DFT results

- NbW<sub>3</sub> (space group Fm-3m, #225): r2SCAN, from the Fermi surface mean plasma frequency 7.03 eV
- BaGaSi<sub>5</sub> (space group Pnma, #62): r2SCAN, from the Fermi surface mean plasma frequency 3.47 eV
- KSr3Ti2Ta2O12 (space group P-4m2): r2SCAN, from the Fermi surface mean plasma frequency 2.60 eV
- Ba5Rh2Pd2Ge4H5F (space group I-4m2): r2SCAN, from the Fermi surface mean plasma frequency 2.62 eV
- NaSn4As3 (space group R-3m): r2SCAN, from the Fermi surface mean plasma frequency 2.64 eV
- SbBr4 (space group Fd-3m): r2SCAN+rVV10, from the Fermi surface mean plasma frequency 2.24 eV
- ScHfTe<sub>3</sub> (space group R-3, #148): r2SCAN, from the Fermi surface mean plasma frequency 2.05 eV
- Ta<sub>9</sub>MnFe<sub>10</sub>Sb<sub>10</sub> (space group P-4m2, #115): r2SCAN, from the Fermi surface mean plasma frequency 0.51 eV
- Sb<sub>2</sub>As (space group P-3m1, #164): r2SCAN+rVV10, from the Fermi surface mean plasma frequency 10.59 eV
- Ti3CdN (space group Pm-3m): r2SCAN, from the Fermi surface mean plasma frequency 2.58 eV
- MoZn<sub>3</sub>Ga<sub>3</sub> (space group R-3m, #166): r2SCAN, from the Fermi surface mean plasma frequency 5.36 eV
- Ta2Ge (space group Pnma): r2SCAN, from the Fermi surface mean plasma frequency 3.27 eV
- PdIn (space group P2<sub>1</sub>3, #198): r2SCAN+rVV10, from the Fermi surface mean plasma frequency 5.37 eV
- L12 ScAl<sub>3</sub>: r2SCAN, from the Fermi surface mean plasma frequency 5.94 eV
- AuVO<sub>3</sub> (space group Pm-3m, #221): r2SCAN, from the Fermi surface mean plasma frequency 1.43 eV
- TaW<sub>3</sub>C<sub>4</sub> (space group P-6m2, #187): r2SCAN, from the Fermi surface mean plasma frequency 4.24 eV
- Ta<sub>3</sub>Ge<sub>2</sub> (space group P4/mbm, #127): r2SCAN, from the Fermi surface mean plasma frequency 3.90 eV
- Y<sub>2</sub>ScN<sub>2</sub>Cl (space group P6<sub>3</sub>/mmc, #194): r2SCAN, from the Fermi surface mean plasma frequency 2.73 eV
- CoScI (space group F-43m): r2SCAN, from the Fermi surface mean plasma frequency 3.72 eV
- Cu<sub>2</sub>Ge<sub>2</sub>AsP<sub>3</sub> (space group Pmn2<sub>1</sub>, #31): r2SCAN, from the Fermi surface mean plasma frequency 3.69 eV
- Sc<sub>3</sub>HfN<sub>4</sub> (space group Cmmm, #65): r2SCAN, from the Fermi surface mean plasma frequency 5.15 eV
- Sm<sub>6</sub>Ni<sub>15</sub>Sb<sub>10</sub> (space group P6<sub>3</sub>/m, #176): r2SCAN+rVV10, from the Fermi surface mean plasma frequency 2.12 eV
- Ta3O5F4 (space group P21): r2SCAN, from the Fermi surface mean plasma frequency 2.78 eV
- ScHf<sub>3</sub>N<sub>4</sub> (space group Pm-3m, #221): r2SCAN, from the Fermi surface mean plasma frequency 8.03 eV
- La5Rh3 (space group I-4): r2SCAN, from the Fermi surface mean plasma frequency 1.05 eV
- V3ZnC2 (space group P63/mmc): r2SCAN, from the Fermi surface mean plasma frequency 2.55 eV
- Ac2Sb3S2 (space group Cmcm): r2SCAN, from the Fermi surface mean plasma frequency 4.22 eV
- LiMg<sub>2</sub>Bi<sub>2</sub> (space group C2/m, #12): r2SCAN+rVV10, from the Fermi surface mean plasma frequency 4.29 eV
- Na<sub>2</sub>MgBi<sub>2</sub> (space group P4/nmm, #129): r2SCAN+rVV10, from the Fermi surface mean plasma frequency 4.31 eV
- Au<sub>5</sub>HgSi (space group P4/mmm, #123): r2SCAN, from the Fermi surface mean plasma frequency 7.18 eV
- CuTeSe (space group P3m1, #156): r2SCAN, from the Fermi surface mean plasma frequency 7.26 eV
- MnAg<sub>2</sub> (space group Immm, #71): r2SCAN, from the Fermi surface mean plasma frequency 7.15 eV